DFT results

* cubic Ti$_3$InN$_4$ (Pm$\bar{3}$m, no. 221): r2SCAN E$_{form}$ -1.20 eV per atom
* Sc2Sb2SeTe5 (Cm): PET-OMAD-S (machine-learned potential) lowest optical phonon frequency at Γ (imaginary shown as negative) 47.90 1/cm